formula, theory, remark, mass density (ρ) [g/cc], Young's modulus (Y) [GPa], average cation coordination, mean bond distance [Å], formation energy E_f [eV/atom]
"amorphous Hf-Si-O-N (cation ratio Hf:Si = 60:40, N/(N+O) = 0.5)", r2SCAN+rVV10, a learned potential made the glass, 7.280, 151, 5.14, 2.000, -2.37